With ωB97M-V/SMD//B3LYP-D4 with no outer waters, we obtain for [Ge(C4H3O6)(OH)3]²⁻ dissolved in water (trigonal bipyramidal, singlet, ligand bound by 1 alcohol O and 1 carboxyl O, protonated at alcohol O; ligand, in any protonation state: L-tartrate) a Wiberg bond order from Ge to the ligand's alcohol O of 0.67, a Wiberg bond order of the Ge–O(carboxyl) bond of 0.40, a smallest Ge–O(hydroxide) Wiberg bond index (WBI) of 0.65 and a Ge–OH Wiberg bond order (highest value) of 0.71.